TlZrTe3 (thallium zirconium telluride) in Pmmn / r2SCAN+rVV10 / width of the photon-energy range with indefinite permittivity 0.76 eV / C*_ab 2 / CIE L* 69 / a* value -1 / yellowness (b*) -2 / minimum ħω_p over polarizations 0.93 eV